Calculated properties

r2SCAN-D4//rev-vdW-DF2 gives solid-phase FeMn2(CO)14 (molecular crystal, space group C2/m, Z = 2 in the primitive cell) (remark: the same calculation in rev-vdW-DF2 missed its lab check on differences between like compounds) a static sublimation energy (no vibrations) of 110.5 kJ/mol, a sublimation enthalpy at 298 K of 105.7 kJ/mol and a D4 dispersion part of the static sublimation energy of 75.6 kJ/mol. rev-vdW-DF2 predicts that solid Fe(C17H29)(C17H23) (C17H29 has SMILES CC(C)(C)c1cc(C(C)(C)C)[c-](C(C)(C)C)c1, C17H23 has SMILES CC(C)(C)c1c[c-](C(C)(C)C)c2ccccc12) (molecular crystal, space group P21/c, Z = 4 in the primitive cell) (remark: this method missed its lab check on differences between like compounds; this functional's sublimation energies depend on the pseudopotentials) has a static sublimation energy (no vibrations) of 148.3 kJ/mol, a sublimation enthalpy at 298 K (estimated as the static energy minus 2RT) of 143.3 kJ/mol, an energy to separate the crystal into unrelaxed molecules of 151.2 kJ/mol and an energy change of a free molecule on relaxing from its shape in the crystal of -3.0 kJ/mol. r2SCAN+rVV10//rev-vdW-DF2 gives the sublimation Ag3(C5HF6N2)3(s) → Ag3(C5HF6N2)3(g) (C5HF6N2 has SMILES FC(F)(F)c1cc(C(F)(F)F)[n-]n1) (P-1 molecular crystal, primitive cell of 2 formula units, disorder represented by an ordered model) (remark: the same calculation in rev-vdW-DF2 missed its lab check on differences between like compounds) a static sublimation energy (no vibrations) of 220.0 kJ/mol and a sublimation enthalpy at 298 K of 214.9 kJ/mol. rev-vdW-DF2 gives solid-phase SbBr3 (molecular solid, orthorhombic Pnma, 4 formula units per unit cell) (remark: this method missed its lab check on differences between like compounds; this functional's sublimation energies depend on the pseudopotentials) a static sublimation energy (no vibrations) of 89.0 kJ/mol, a sublimation enthalpy at 298 K of 84.1 kJ/mol, an energy to separate the crystal into unrelaxed molecules of 105.0 kJ/mol and an energy change of a free molecule on relaxing from its shape in the crystal of -16.0 kJ/mol. rev-vdW-DF2 gives solid Fe(C11H16N)2 (C11H16N has SMILES c1cc[c-](CN2CCCCC2)c1) (molecular crystal, space group P21/c, Z = 2 in the primitive cell) (remark: this method missed its lab check on differences between like compounds; this functional's sublimation energies depend on the pseudopotentials) a static sublimation energy (no vibrations) of 154.1 kJ/mol, a sublimation enthalpy at 298 K of 149.8 kJ/mol, an energy to separate the crystal into unrelaxed molecules of 158.7 kJ/mol and an energy change of a free molecule on relaxing from its shape in the crystal of -4.6 kJ/mol. r2SCAN-D4//rev-vdW-DF2 gives the sublimation Mn2(C7H12N3)2(C5H5)2(s) → Mn2(C7H12N3)2(C5H5)2(g) (C7H12N3 has SMILES C1CN=C2[N-]CCCN2C1) (molecular crystal in the P-1 structure, primitive cell of 1 formula unit) (remark: the same calculation in rev-vdW-DF2 missed its lab check on differences between like compounds; the crystal's bond lengths may be wrong, to judge by measurements) a static sublimation energy (no vibrations) of 172.5 kJ/mol, a sublimation enthalpy at 298 K of 166.6 kJ/mol and a D4 dispersion part of the static sublimation energy of 103.4 kJ/mol. r2SCAN+rVV10//rev-vdW-DF2 gives solid Lu(bipy)(C6H9O2)3 (C6H9O2 has SMILES CCC(=O)C=C(C)[O-]) (P21/c molecular solid, 4 f.u. in each primitive cell, hypothetical packing borrowed from the analogous erbium compound) (remark: the same calculation in rev-vdW-DF2 missed its lab check on differences between like compounds) a static sublimation energy (no vibrations) of 222.2 kJ/mol and a sublimation enthalpy at 298 K (estimated as the static energy minus 2RT) of 217.2 kJ/mol. rev-vdW-DF2 gives solid Hf(C9H16NO2)2(NEt2)2 (C9H16NO2 has SMILES COCCCN=C(C)C=C(C)[O-]) (C2/c molecular solid, 2 f.u. in each primitive cell, hypothetical packing borrowed from the analogous zirconium compound) (remark: this method missed its lab check on differences between like compounds; this functional's sublimation energies depend on the pseudopotentials) a static sublimation energy (no vibrations) of 161.1 kJ/mol, a sublimation enthalpy at 298 K (estimated as the static energy minus 2RT) of 156.1 kJ/mol, an energy to separate the crystal into unrelaxed molecules of 170.4 kJ/mol and an energy change of a free molecule on relaxing from its shape in the crystal of -9.4 kJ/mol. rev-vdW-DF2 predicts that solid Hf(C5H5)2(CH6B)Cl (CH6B has SMILES [BH3-]C) (P21/c molecular solid, 8 f.u. in each primitive cell, hypothetical packing borrowed from the analogous zirconium compound) (remark: this method missed its lab check on differences between like compounds; this functional's sublimation energies depend on the pseudopotentials) has a static sublimation energy (no vibrations) of 118.6 kJ/mol, a sublimation enthalpy at 298 K (estimated as the static energy minus 2RT) of 113.6 kJ/mol, an energy to separate the crystal into unrelaxed molecules of 122.4 kJ/mol and an energy change of a free molecule on relaxing from its shape in the crystal of -3.8 kJ/mol. PBE0-D4//rev-vdW-DF2 gives solid Ti(C13H21)2H (C13H21 has SMILES Cc1c(C)c(C)[c-](C(C)(C)C)c1C) (P-1 molecular crystal, primitive cell of 4 formula units, disorder represented by an ordered model) (remark: the same calculation in rev-vdW-DF2 missed its lab check on differences between like compounds) a static sublimation energy (no vibrations) of 110.4 kJ/mol, a sublimation enthalpy at 298 K (estimated as the static energy minus 2RT) of 105.4 kJ/mol and a D4 dispersion part of the static sublimation energy of 134.3 kJ/mol. r2SCAN+rVV10//rev-vdW-DF2 predicts that solid Zr(C5H9N2)4 (C5H9N2 has SMILES CC(=N)C=C(C)[NH-]) (molecular crystal, space group P21/c, Z = 8 in the primitive cell) (remark: the same calculation in rev-vdW-DF2 missed its lab check on differences between like compounds) has a static sublimation energy (no vibrations) of 179.6 kJ/mol and a sublimation enthalpy at 298 K (estimated as the static energy minus 2RT) of 174.6 kJ/mol. PBE0-D4//rev-vdW-DF2 gives the sublimation Ti2(C8H13O3)2(OiPr)6(s) → Ti2(C8H13O3)2(OiPr)6(g) (C8H13O3 has SMILES CC([O-])=CC(=O)OC(C)(C)C) (molecular crystal, space group P-1, 2 formula units per primitive cell, hypothetical packing copied from the Zr analogue) (remark: the same calculation in rev-vdW-DF2 missed its lab check on differences between like compounds) a static sublimation energy (no vibrations) of 133.2 kJ/mol, a sublimation enthalpy at 298 K (estimated as the static energy minus 2RT) of 128.3 kJ/mol and a D4 dispersion part of the static sublimation energy of 175.8 kJ/mol. PBE0-D4//rev-vdW-DF2 predicts that solid Ti(C8H14NO2)2(NEt2)2 (C8H14NO2 has SMILES COCCN=C(C)C=C(C)[O-]) (P21/c molecular solid, 4 f.u. in each primitive cell, hypothetical packing borrowed from the analogous zirconium compound) (remark: the same calculation in rev-vdW-DF2 missed its lab check on differences between like compounds) has a static sublimation energy (no vibrations) of 121.1 kJ/mol, a sublimation enthalpy at 298 K (estimated as the static energy minus 2RT) of 116.1 kJ/mol and a D4 dispersion part of the static sublimation energy of 152.8 kJ/mol. r2SCAN-D4//rev-vdW-DF2 gives solid Co(C13H24N2)(CH2SiMe3)2 (C13H24N2 has SMILES Cc1c(C)[n+](C(C)(C)C)[c-]n1C(C)(C)C, CH2SiMe3 has SMILES C[Si](C)(C)[CH2-]) (molecular crystal, space group P21/c, Z = 4 in the primitive cell) (remark: the same calculation in rev-vdW-DF2 missed its lab check on differences between like compounds) a static sublimation energy (no vibrations) of 142.9 kJ/mol, a sublimation enthalpy at 298 K (estimated as the static energy minus 2RT) of 138.0 kJ/mol and a D4 dispersion part of the static sublimation energy of 96.5 kJ/mol. r2SCAN+rVV10//rev-vdW-DF2 predicts that solid Gd(C5H4SiMe3)3 (C5H4SiMe3 has SMILES C[Si](C)(C)c1cc[cH-]c1) (8-formula-unit primitive cell of the Pbca molecular solid) (remark: the same calculation in rev-vdW-DF2 missed its lab check on differences between like compounds) has a static sublimation energy (no vibrations) of 154.5 kJ/mol and a sublimation enthalpy at 298 K (estimated as the static energy minus 2RT) of 149.5 kJ/mol. r2SCAN+rVV10//rev-vdW-DF2 predicts that solid Zr(C15H39N4Si3)(Me) (C15H39N4Si3 has SMILES C[Si](C)(C)[N-]CCN(CC[N-][Si](C)(C)C)CC[N-][Si](C)(C)C) (8-formula-unit primitive cell of the Pbca molecular solid) (remark: the same calculation in rev-vdW-DF2 missed its lab check on differences between like compounds) has a static sublimation energy (no vibrations) of 122.9 kJ/mol and a sublimation enthalpy at 298 K (estimated as the static energy minus 2RT) of 118.0 kJ/mol. PBE0-D4//rev-vdW-DF2 gives solid Pr(phen)(S2CNEt2)3 (molecular crystal, space group P21/c, Z = 4 in the primitive cell) (remark: the same calculation in rev-vdW-DF2 missed its lab check on differences between like compounds) a static sublimation energy (no vibrations) of 243.2 kJ/mol, a sublimation enthalpy at 298 K (estimated as the static energy minus 2RT) of 238.2 kJ/mol and a D4 dispersion part of the static sublimation energy of 224.9 kJ/mol. PBE0-D4//rev-vdW-DF2 predicts that solid Fe(C20H28) (C20H28 has SMILES CC(C)(C)C([c-]1cccc1)C([c-]1cccc1)C(C)(C)C) (8-formula-unit primitive cell of the Pbca molecular solid) (remark: the same calculation in rev-vdW-DF2 missed its lab check on differences between like compounds) has a static sublimation energy (no vibrations) of 102.7 kJ/mol, a sublimation enthalpy at 298 K (estimated as the static energy minus 2RT) of 97.7 kJ/mol and a D4 dispersion part of the static sublimation energy of 118.0 kJ/mol. PBE0-D4//rev-vdW-DF2 gives solid Pt(C8H8NO)2 (C8H8NO has SMILES CC([O-])=Cc1ccccn1) (molecular crystal, space group P21/c, 2 formula units per primitive cell, hypothetical packing copied from the Pd analogue) (remark: the same calculation in rev-vdW-DF2 missed its lab check on differences between like compounds) a static sublimation energy (no vibrations) of 145.4 kJ/mol, a sublimation enthalpy at 298 K of 141.6 kJ/mol and a D4 dispersion part of the static sublimation energy of 168.8 kJ/mol. rev-vdW-DF2 gives solid Al(C13H25N2)(Me)2 (C13H25N2 has SMILES CC(=CC(C)=NC(C)(C)C)[N-]C(C)(C)C) (molecular crystal, space group Fdd2, 2 formula units per primitive cell) (remark: this method missed its lab check on differences between like compounds; this functional's sublimation energies depend on the pseudopotentials) a static sublimation energy (no vibrations) of 118.2 kJ/mol, a sublimation enthalpy at 298 K (estimated as the static energy minus 2RT) of 113.3 kJ/mol, an energy to separate the crystal into unrelaxed molecules of 120.6 kJ/mol and an energy change of a free molecule on relaxing from its shape in the crystal of -2.4 kJ/mol. r2SCAN+rVV10//rev-vdW-DF2 predicts that solid Ga(C9H16NO2)3 (C9H16NO2 has SMILES CCOCCN=C(C)C=C(C)[O-]) (molecular crystal, space group P21/c, Z = 4 in the primitive cell) (remark: the same calculation in rev-vdW-DF2 missed its lab check on differences between like compounds) has a static sublimation energy (no vibrations) of 179.4 kJ/mol and a sublimation enthalpy at 298 K (estimated as the static energy minus 2RT) of 174.4 kJ/mol. rev-vdW-DF2 gives the sublimation 1/2 In2(C8H15N2)2(Et)4(s) → InC12H25N2(g) (C8H15N2 has SMILES CCC(C)N=C1CCC[N-]1) (P21/c molecular solid, 2 f.u. in each primitive cell, hypothetical packing borrowed from the analogous aluminum compound) (remark: this method missed its lab check on differences between like compounds; the real compound may be bridged, and far less volatile; this functional's sublimation energies depend on the pseudopotentials) a static sublimation energy (no vibrations) of 119.3 kJ/mol and a sublimation enthalpy at 298 K (estimated as the static energy minus 2RT) of 114.4 kJ/mol. r2SCAN+rVV10//rev-vdW-DF2 predicts that the sublimation Ga2(C12H27O4Si)2(Me)4(s) → Ga2(C12H27O4Si)2(Me)4(g) (C12H27O4Si has SMILES CC(C)(C)O[Si]([O-])(OC(C)(C)C)OC(C)(C)C) (molecular crystal, space group Pnn2, 2 formula units per primitive cell, hypothetical packing copied from the Al analogue) (remark: the same calculation in rev-vdW-DF2 missed its lab check on differences between like compounds) has a static sublimation energy (no vibrations) of 158.6 kJ/mol and a sublimation enthalpy at 298 K (estimated as the static energy minus 2RT) of 153.6 kJ/mol. r2SCAN+rVV10//rev-vdW-DF2 predicts that crystalline Mo(CF3COCHCOCF3)3 (molecular crystal, space group P-3, Z = 6 in the primitive cell) (remark: the same calculation in rev-vdW-DF2 missed its lab check on differences between like compounds) has a static sublimation energy (no vibrations) of 157.7 kJ/mol and a sublimation enthalpy at 298 K (estimated as the static energy minus 2RT) of 152.8 kJ/mol. r2SCAN-D4//rev-vdW-DF2 gives the sublimation Tl4(OtBu)4(s) → Tl4(OtBu)4(g) (molecular crystal, space group P-43n, Z = 8 in the primitive cell) (remark: the same calculation in rev-vdW-DF2 missed its lab check on differences between like compounds) a static sublimation energy (no vibrations) of 109.8 kJ/mol, a sublimation enthalpy at 298 K (estimated as the static energy minus 2RT) of 104.9 kJ/mol and a D4 dispersion part of the static sublimation energy of 88.5 kJ/mol. rev-vdW-DF2 predicts that solid Os(C10H22N2)O2 (C10H22N2 has SMILES CC(C)(C)[N-]CC[N-]C(C)(C)C) (molecular crystal, space group Pbcn, 4 formula units per primitive cell) (remark: this method missed its lab check on differences between like compounds; this functional's sublimation energies depend on the pseudopotentials) has a static sublimation energy (no vibrations) of 119.8 kJ/mol, a sublimation enthalpy at 298 K of 115.0 kJ/mol, an energy to separate the crystal into unrelaxed molecules of 123.8 kJ/mol and an energy change of a free molecule on relaxing from its shape in the crystal of -4.0 kJ/mol. r2SCAN+rVV10//rev-vdW-DF2 predicts that the sublimation 1/3 Ga3(CH2SiMe3)6(N3)3(s) → GaC8H22N3Si2(g) (CH2SiMe3 has SMILES C[Si](C)(C)[CH2-]) (molecular crystal, space group P-1, Z = 2 in the primitive cell) (remark: the same calculation in rev-vdW-DF2 missed its lab check on differences between like compounds) has a static sublimation energy (no vibrations) of 156.4 kJ/mol and a sublimation enthalpy at 298 K (estimated as the static energy minus 2RT) of 151.4 kJ/mol. rev-vdW-DF2 predicts that the sublimation Ga2(C5H4N)2(Me)4(s) → Ga2(C5H4N)2(Me)4(g) (C5H4N has SMILES [c-]1ccccn1) (C2/c molecular crystal, primitive cell of 4 formula units, disorder represented by an ordered model) (remark: this method missed its lab check on differences between like compounds; this functional's sublimation energies depend on the pseudopotentials) has a static sublimation energy (no vibrations) of 119.6 kJ/mol, a sublimation enthalpy at 298 K of 115.3 kJ/mol, an energy to separate the crystal into unrelaxed molecules of 124.7 kJ/mol and an energy change of a free molecule on relaxing from its shape in the crystal of -5.1 kJ/mol. rev-vdW-DF2 gives solid Cr(C8H11)2 (C8H11 has SMILES CC1(C)C=C[CH-]C=C1) (crystal type: molecular, space group: P212121, formula units per primitive cell: 4) (remark: this method missed its lab check on differences between like compounds; this functional's sublimation energies depend on the pseudopotentials) a static sublimation energy (no vibrations) of 95.3 kJ/mol, a sublimation enthalpy at 298 K (estimated as the static energy minus 2RT) of 90.3 kJ/mol, an energy to separate the crystal into unrelaxed molecules of 96.7 kJ/mol and an energy change of a free molecule on relaxing from its shape in the crystal of -1.5 kJ/mol. r2SCAN-D4//rev-vdW-DF2 gives solid La(C12H19)3 (C12H19 has SMILES Cc1c(C)c(C)[c-](C(C)C)c1C) (molecular crystal, space group C2/c, Z = 4 in the primitive cell) (remark: the same calculation in rev-vdW-DF2 missed its lab check on differences between like compounds) a static sublimation energy (no vibrations) of 152.4 kJ/mol, a sublimation enthalpy at 298 K (estimated as the static energy minus 2RT) of 147.5 kJ/mol and a D4 dispersion part of the static sublimation energy of 111.2 kJ/mol. rev-vdW-DF2 predicts that solid W(C10H18F4P2)(CO)5 (C10H18F4P2 has SMILES CC(C)(C)P1C(F)(F)P(C(C)(C)C)C1(F)F) (molecular crystal, space group P21/c, Z = 8 in the primitive cell) (remark: this method missed its lab check on differences between like compounds; this functional's sublimation energies depend on the pseudopotentials) has a static sublimation energy (no vibrations) of 119.0 kJ/mol, a sublimation enthalpy at 298 K (estimated as the static energy minus 2RT) of 114.0 kJ/mol, an energy to separate the crystal into unrelaxed molecules of 122.0 kJ/mol and an energy change of a free molecule on relaxing from its shape in the crystal of -3.1 kJ/mol. r2SCAN+rVV10//rev-vdW-DF2 gives solid Pr(diglyme)(hfac)3 (P21/c molecular crystal, primitive cell of 4 formula units, disorder represented by an ordered model) (remark: the same calculation in rev-vdW-DF2 missed its lab check on differences between like compounds) a static sublimation energy (no vibrations) of 188.2 kJ/mol and a sublimation enthalpy at 298 K (estimated as the static energy minus 2RT) of 183.3 kJ/mol.